Calculated properties

We ran DFT-r2SCAN on tetragonal Ga1 In4 P5 (100) (space group I-4, no. 82) (film 18.3 angstroms in thickness) and found that its surface formation energy is 1.1 J/m2.
When orthorhombic Co1 Mo3 Ni2 Si3 (100) (space group Imm2, no. 44) (film 3.7 angstroms in thickness) is calculated with DFT-r2SCAN, the surface formation energy is 1.8 J/m2.
When the (010) surface of Sr2ZrO4 (space group Pbam) (5.1 Å film) is calculated with r²SCAN+rVV10, the surface formation energy is 1.5 J/m2.
We ran DFT-PBEsol on rhombohedral Al1 Ti1 (0001) (space group R-3m, no. 166) (film 9.1 angstroms in thickness) and found that its surface formation energy is 0.8 J/m2.
When tetragonal Ga5 Ti2 (100) (space group P4/mbm, no. 127) (film 18.1 angstroms in thickness) is calculated with PBEsol+D3(BJ)+SOC (remark: doubtful: it includes the strain energy of another functional's geometry), the surface formation energy is 2.3 J/m2.
We ran vdW-DF-cx on PtSn4-type IrSn4 (010) (film 23.0 angstroms in thickness) (remark: doubtful: it includes the strain energy of another functional's geometry) and found that its surface formation energy is 0.9 J/m2.
When tetragonal Al3 Ba1 Zn1 (100) (space group I-4m2, no. 119) (film 8.9 angstroms in thickness) is calculated with DFT-PBEsol, the surface formation energy is 0.9 J/m2.
When tetragonal Ag1 Pt1 (110) (space group P4/nmm, no. 129) (film 3.9 angstroms in thickness) is calculated with mBEEF (remark: doubtful: it includes the strain energy of another functional's geometry), the surface formation energy is 1.4 J/m2.
We ran r²SCAN+D3(BJ) on tetragonal Ag1 Hf1 Ta1 (110) (space group P4/nmm, no. 129) (film 14.4 angstroms in thickness) and found that its surface formation energy is 2.3 J/m2.
When orthorhombic Sb4 Se3 Te3 (010) (space group Immm, no. 71) (film 9.1 angstroms in thickness) is calculated with PET-OMAD-S (machine-learned potential), the surface formation energy is 0.2 J/m2.
When the (10-10) surface of Ti3Nb3GeSi2 (space group P-62m) (17.7 Å film) is calculated with rev-vdW-DF2 (remark: doubtful: it includes the strain energy of another functional's geometry), the surface formation energy is 2.7 J/m2.
We ran DFT-PBEsol on tetragonal Al1 C2 Hf1 (110) (space group P4/mmm, no. 123) (film 6.8 angstroms in thickness) and found that its surface formation energy is 1.5 J/m2.
When tetragonal Ag1 Al1 Au2 (110) (space group P4/mmm, no. 123) (film 8.7 angstroms in thickness) is calculated with DFT-PBEsol, the surface formation energy is 1.0 J/m2.
When the (10-10) surface of HfAuAl (space group P-62m) (17.5 Å film) is calculated with MACE-MPA-0 (machine-learned potential), the surface formation energy is 1.7 J/m2.
When monoclinic Ge2 Sn1 Te4 (110) (space group C2/m, no. 12) (film 7.7 angstroms in thickness) is calculated with MS1 (remark: doubtful: it includes the strain energy of another functional's geometry), the surface formation energy is 0.2 J/m2.
We ran DFT-PBEsol on orthorhombic Ca1 O3 Zr1 (010) (space group Cmcm, no. 63) (film 5.2 angstroms in thickness) and found that its surface formation energy is 1.7 J/m2.
When the (11-20) surface of Ag2ZrCl6 (space group R-3) (9.9 Å film) is calculated with DFT-PBEsol, the surface formation energy is 0.2 J/m2.
We ran DFT-r2SCAN on tetragonal Sc2 Sn1 Zn2 (100) (space group P4/mbm, no. 127) (film 13.6 angstroms in thickness) and found that its surface formation energy is 1.3 J/m2.
We ran PET-OMat-S+D3(BJ) (machine-learned potential) on trigonal Al2 As1 Sb1 (11-20) (space group P3m1, no. 156) (film 6.3 angstroms in thickness) and found that its surface formation energy is 0.7 J/m2.
We ran r²SCAN+rVV10 on tetragonal Co2 Pd1 Sc3 (110) (space group P4/mmm, no. 123) (film 8.9 angstroms in thickness) and found that its surface formation energy is 1.9 J/m2.
When tetragonal Ce1 Co1 Ge1 H1 (100) (space group P4/nmm, no. 129) (film 9.9 angstroms in thickness) is calculated with DFT-HSE06 (remark: doubtful: it includes the strain energy of another functional's geometry), the surface formation energy is 1.6 J/m2.
We ran DFT-PBEsol on trigonal Co2 Mo3 Ni1 Si3 (11-20) (space group P3m1, no. 156) (film 3.8 angstroms in thickness) and found that its surface formation energy is 2.0 J/m2.
When the (311) surface of PtGe2 (space group Fm-3m) (9.0 Å film) is calculated with TM (remark: doubtful: it includes the strain energy of another functional's geometry), the surface formation energy is 1.1 J/m2.
We ran DFT-HSE06 on the (100) surface of TiW3N4 (space group Imm2) (7.1 Å film) (remark: doubtful: it includes the strain energy of another functional's geometry) and found that its surface formation energy is 2.6 J/m2.
We ran SevenNet-l3i5 (machine-learned potential) on orthorhombic Fe5 Ge1 Ni6 (001) (space group Immm, no. 71) (film 15.7 angstroms in thickness) and found that its surface formation energy is 2.2 J/m2.
When monoclinic Se2 Te1 Zn3 (010) (space group Cc, no. 9) (film 18.4 angstroms in thickness) is calculated with PET-OMAD-S (machine-learned potential), the surface formation energy is 0.3 J/m2.
We ran DFT-HSE06 on monoclinic Bi1 O6 Sc1 Sr2 (010) (space group P2_1/c, no. 14) (film 5.8 angstroms in thickness) and found that its surface formation energy is 1.1 J/m2.
We ran DFT-PBEsol on monoclinic Al1 Ga2 In1 S6 (001) (space group C2/c, no. 15) (film 6.2 angstroms in thickness) and found that its surface formation energy is 0.4 J/m2.
We ran DFT-r2SCAN on tetragonal Ta4 W5 (101) (space group I4/mmm, no. 139) (film 6.1 angstroms in thickness) and found that its surface formation energy is 3.6 J/m2.
We ran BEEF-vdW on tetragonal In1 Ni2 U2 (100) (space group P4/mbm, no. 127) (film 11.2 angstroms in thickness) (remark: doubtful: it includes the strain energy of another functional's geometry) and found that its surface formation energy is 1.5 J/m2.
We ran DFT-PBEsol on the (010) surface of Ti5Nb (space group Amm2) (4.9 Å film) and found that its surface formation energy is 1.9 J/m2.
We ran DFT-r2SCAN on rutile RuO2 (110) (film 6.3 angstroms in thickness) and found that its surface formation energy is 1.4 J/m2.